Computed values

Compound & Space group & Case & Theory & Computed smallest direct gap [eV] & measured \\
\hline
monoclinic Mg4Hg2SeSTe4 & No. 5 & - & revTPSS & 1.143 & - \\
wurtzite aluminum nitride & No. 186 & -0.5% strain applied along the [0001] axis & GW (G0W0@LDA) & 5.846 & unstrained AlN (P63mc): band gap 6.28 eV \\
rhombohedral ZnHfO3 & No. 161 & - & r2SCAN meta-GGA & 4.250 & - \\
Sc2F3Br3 & R3 & - & HSE06 hybrid DFT & 4.650 & - \\